First-principles data

With PET-OMat-S (machine-learned potential), we obtain for HfZr₂CN₂ (space group P3m1) a volume of 12 Å3/atom. Calculations on ordered CdSe₀.₂₅Te₀.₇₅ (space group R3m) (+1% biaxial strain parallel to (101̄0)) with GGA-PBEsol (remark: doubtful: the gap is so narrow that the bands may be inverted) yield a me* of 0.04 m₀. Calculations on Zn₆WO₈ (space group Fm3̄m) with PBE+U yield a bulk modulus K of 115 GPa. Calculations on ordered NbZr₀.₅Ti₀.₅O₄ (space group Pmm2) with GGA-PBE (remark: doubtful: it includes the strain energy of another functional's geometry) yield a ΔHf of -2.8 eV/atom. Calculations on MoSSe (space group P6̄m2) (-1.6% biaxial strain parallel to (0001)) with PBE+D3(BJ) yield a total energy per atom referenced to zero strain of 7.973 meV/atom and a mean in-plane stress σ∥ (positive = tensile) of -4.271 GPa. Calculations on bcc indium with GGA-PBE yield a density of electronic states g(E) within roughly 0.2 eV on either side of the Fermi level of 0.454 states/eV per atom, a ⟨vF⟩ of 15.39 10⁵ m/s, an elastic stiffness constant C11 of 33.41 GPa, an elastic stiffness constant C12 of 34.11 GPa and an elastic stiffness constant C44 of 9.09 GPa. Calculations on La₂Lu₂N₃F₃ (space group Pm) (-2% biaxial strain parallel to (001)) with r²SCAN yield a longest La bond length in the first coordination shell of 2.753 Å and an out-of-plane strain ε⊥ for the (001) orientation of 2.090 %. Calculations on TaWGe₂Si₂ (space group C2) with rSCAN yield a computed bandgap energy of 0.0 eV. With GGA-PBE, we obtain for HgZnS2 (space group P3m1) (+1% uniaxial strain along [11-20]) a length of lattice vector a of 4.020 Å, a cell length c of 20.04 Å, a density of 5.821 g cm⁻³, an average nearest-neighbour interatomic distance of 2.444 Å, a shortest S nearest-neighbour distance of 2.350 Å and a longest S bond length in the first coordination shell of 2.566 Å. With non-SCC DFTB (tight binding), we obtain for low quartz (silica) (-2% biaxial strain parallel to (0001)) a total energy per atom referenced to zero strain of 2.460 meV/atom and a mean in-plane stress σ∥ (positive = tensile) of -1.671 GPa. With GGA-PBE, we obtain for BiRuO3 (space group P4mm) (remark: doubtful: it includes the strain energy of another functional's geometry) a ΔHf of -0.7 eV/atom. Calculations on ordered ZnSe₀.₂Te₀.₈ (space group R3m) with Stillinger-Weber (force field) yield a volume of 27 Å3/atom.